{"formula": "reaction N2H4* → 2 NH2* on Rh(111) precovered with 1.3 hfac per nm²", "case": "1.57 nm² cell, hfac: hexafluoroacetylacetonate", "xc": "harmonic transition-state theory on RPBE//rev-vdW-DF2", "remark": "any barrier to entering the layer is left out", "log10 of the reaction probability per collision from the gas (300 °C, if the layer doesn't block it)": -0.1}
{"formula": "ZrC", "sg": "Fm-3m", "case": "niobium impurity atoms dissolved, rich limits from the elemental reference phases or the onset of spontaneous vacancy formation, neglecting secondary compound phases", "xc": "PBEsol on r2SCAN geometries", "remark": "the same calculation in r2SCAN missed its lab check; this route is in doubt", "equilibrium activation energy of diffusion by Zr vacancies, from its most stable site (Zr-rich) [eV]": 12.18, "equilibrium activation energy of diffusion by Zr vacancies, from its most stable site (C-rich) [eV]": 11.21}
{"formula": "V_As–2F complex near the Al2O3/As-terminated GaAs(001) interface", "case": "top interface Al2O3/GaAs(001) with As termination, no. 1, 0.7 Å on the GaAs side", "xc": "hybrid DFT (HSE06)", "remark": "one site in one model; this method missed its lab check", "isotropic As-75 hyperfine coupling of the atom with the most spin (charge state 0) [MHz]": -23.0}
{"formula": "gaseous Mo(CO)5(NMe3)⁻", "case": "in loosely held pieces, anion of: pentacarbonyl(trimethylamine)molybdenum", "xc": "ωB97M-V//ωB97X-D3(BJ)", "ground-state spin multiplicity": 2}
{"formula": "SiFCH3* → CH3* + SiF* step on the Ni/Si-terminated NiSi(010) slab (bulk axes ordered b < a < c)", "xc": "harmonic transition-state theory on RPBE//rev-vdW-DF2", "log10 of the forward rate constant in s⁻¹ (200 °C)": 4.5, "log10 of the forward rate constant in s⁻¹ (300 °C)": 5.8, "log10 of the forward rate constant in s⁻¹ (400 °C)": 6.7, "log10 of the backward rate constant in s⁻¹ (300 °C, per site at unit coverages)": 3.4}
{"formula": "baddeleyite-type HfO2", "case": "Al–Sn complex (Al_Hf–Sn_Hf), charge 0, spin 1/2, about C1 symmetry, nucleus: O with 1 Sn at 2.04 Å and 2 Hf at 2.07 to 2.17 Å, 2.77 Å from the atom with the most spin", "xc": "hybrid DFT (HSE06)", "remark": "a lower, rearranged state exists", "isotropic ¹⁷O hyperfine coupling a [MHz]": -5.91, "axial ¹⁷O hyperfine coupling b (A∥ = a + 2b) [MHz]": -5.65, "quadrupole coupling eQVzz/h of ¹⁷O [MHz]": -4.11, "field-gradient asymmetry η": 0.52, "net spin on the atom (in its Voronoi cell) [electrons]": 0.029, "net s spin on the atom (in its PAW sphere) [electrons]": 0.001}
{"formula": "HfZrO4", "sg": "Pc", "case": "Ta–Y complex (Ta_Hf–Y_Zr), polar orthorhombic phase, Hf and Zr in alternate (001) planes, charge +1, spin 1/2, about C1 symmetry, nucleus: Ta with 7 O at 1.92 to 2.26 Å, part of the defect, 4.84 Å from the atom with the most spin", "xc": "r2SCAN on HSE06 geometries", "remark": "a lower, rearranged state exists", "net spin on the atom (in its Voronoi cell) [electrons]": 0.000}
{"formula": "non-crystalline In-Ga oxide of metal composition In:Ga = 2:1", "case": "In atom (bonded to 6 O; 3.49 Å from the defect) at an O vacancy holding one H (charge +1; as H on metal; the missing O was bonded to 1 In and 2 Ga; nearest metals Ga at 1.8 Å, Ga at 2.0 Å, In at 2.6 Å, In at 3.3 Å and In at 3.3 Å)", "xc": "LAK on r2SCAN geometries", "remark": "such values missed their lab check, which had only other elements; a learned potential made the glass", "quadrupole coupling C_Q of ¹¹⁵In [MHz]": 254}
{"formula": "2H-stacked MoTe2 (P63/mmc) in which hafnium substitutes for 4.17% of the molybdenum atoms (impurity density 5.4×10²⁰ cm⁻³)", "case": "bulk layered material, dopants in the neutral charge state, periodically repeated, pristine-host r2SCAN+rVV10 cell, C2v (mm2) point symmetry at the dopant site, without SOC", "xc": "TASK on r2SCAN+rVV10 geometries", "remark": "not checked against measurements; another form is close in energy, and other methods may prefer it; other states lie between the host-like edges", "theoretical gap between the doped cell's filled and empty bands (at the sampled k-points) [eV]": 0.276}
{"formula": "non-crystalline In-Zn oxide of metal composition In:Zn = 1:3", "case": "O atom (neighbours Zn at 1.90 Å (which has 3 O), Zn at 1.95 Å (4 O), Zn at 2.02 Å (4 O), Zn at 2.16 Å (5 O); 2.62 Å from the defect) at an O vacancy holding one H (charge -1; as H on metal; the missing O was bonded to 2 In and 1 Zn; nearest metals Zn at 1.9 Å, In at 2.1 Å, In at 2.2 Å, Zn at 2.6 Å and Zn at 2.9 Å)", "xc": "LAK on r2SCAN geometries", "remark": "such values missed their lab check; a learned potential made the glass; it may ionize in a larger cell; metals trap two of the electrons, and in HSE06 such forms are almost never as stable as charge +1", "quadrupole coupling C_Q of ¹⁷O [MHz]": 2.48, "field-gradient asymmetry η": 0.39}
{"formula": "elementary step CHCHC(CC)CC* → CCHC(CC)CC* + H* at the Al/Ru-terminated (110) surface of RuAl", "xc": "harmonic transition-state theory on rev-vdW-DF2", "remark": "this method missed its lab check on barriers", "log10 of the forward rate constant in s⁻¹ (200 °C)": 11.1, "log10 of the forward rate constant in s⁻¹ (300 °C)": 11.6, "log10 of the forward rate constant in s⁻¹ (400 °C)": 11.9, "log10 of the backward rate constant in s⁻¹ (300 °C, per site at unit coverages)": 8.4}
{"formula": "zinc blende SiC", "case": "Ni at the Si position (Ni_Si), 3C polytype, charge +1, spin 1/2, about C3v symmetry, nucleus: Si with 4 C at 1.87 to 1.91 Å, 3.08 Å from the atom with the most spin, mean of 6 alike", "xc": "r2SCAN on HSE06 geometries", "remark": "the isotropic part lacks core polarization", "isotropic ²⁹Si hyperfine coupling a [MHz]": -2.23, "axial ²⁹Si hyperfine coupling b (A∥ = a + 2b) [MHz]": -0.29}